According to DD-PBE0, an O vacancy in amorphous In2O3 (remark: a learned potential made the glass; not checked against measurements; leaves out sites that trap nothing; some of its traps are shallow in r2SCAN, and may ionise in a larger cell) has a standard deviation over sites of the Fermi level at which charge states +2 and 0 have equal formation energy of 0.31 eV, a site-to-site variation (standard deviation) of the +2/0 level, after any energetically favourable hop at each charge of 0.21 eV and a standard deviation across sites of the ε(+2/0) level, with the +2 and 0 states at the same site of 0.30 eV.